First-principles data

crystal	space group	case	functional	remark	γ_surf [J m-2]
HfTa2Fe2CuInSb2	Imm2	(110) surface, no spin	DFT-r2SCAN	-	2.1
orthorhombic BeZnHgTe3	C2221, no. 20	(310)-oriented surface	r2SCAN+rVV10	-	0.4
trigonal CoFe2	P-3m1, no. 164	(10-14)-oriented surface	DFT-r2SCAN	-	2.9
Sc2GaTe	P63/mmc	(20-23) surface	DFT-r2SCAN	-	1.0
Hf3Ta2Si3B	P63/mcm	(10-10) surface	DFT-r2SCAN	-	2.2
AcCuSb2	I4/mmm	(101) surface	r2SCAN+rVV10	-	0.9
tetragonal AlNiAu2	P4mm, no. 99	(001)-oriented surface, spin-paired calculation	DFT-r2SCAN	-	1.1
monoclinic K2NH2	C2, no. 5	(110)-oriented surface	r2SCAN+rVV10	perhaps lowered by a distortion	0.1
tetragonal AlZnAsTe	P-421m, no. 113	(110)-oriented surface	DFT-r2SCAN	-	0.6
hexagonal Zn4VZr	P63mc, no. 186	(11-21)-oriented surface	DFT-r2SCAN	-	1.8
tetragonal Al6Zn3SiP4Se8	I-4, no. 82	(110)-oriented surface	DFT-r2SCAN	may be polar	0.7
Ti2RuIr2GeSi	Cc	(22-3) surface	DFT-r2SCAN	may be polar	2.2